Co (P63/mmc, no. 194), cleavage fracture on a (0001) plane decorated with P_Co substitutional defects, phosphorus sheet concentration 4.78/nm², equivalent to 1 in every 4 primitive planar cells, neutral supercell, split at an interlayer distance of 1.98 Å
functional: r2SCAN+rVV10 on rescaled PBEsol geometries
remark: the same calculation in PBEsol missed its lab check
relaxed ΔW_sep per P atom (bulk-to-surface E_seg, negative if embrittling): -1.09 eV
change in relaxed work of separation ΔW_sep/W_sep,0 relative to the pure crystal: -16.4 %

Al1 N1 (P63mc, no. 186), cleavage fracture on a (10-10) plane decorated with P_N substitutional defects, hexagonal wurtzite, phosphorus sheet concentration 1.62 atoms per nm² or 1 for every 4 primitive 2D cells, uncharged cell, split between atomic planes spaced 1.79 Å, each surface exposing both Al and N
functional: PBEsol on rescaled r2SCAN geometries
remark: not checked against measurements; may depend on the slab's thickness
relaxed ΔW_sep per P atom (bulk-to-surface E_seg, negative if embrittling): -2.85 eV
change in relaxed work of separation ΔW_sep/W_sep,0 relative to the pure crystal: -15.7 %
relaxed cleavage energy (sum over both faces): 3.96 J m-2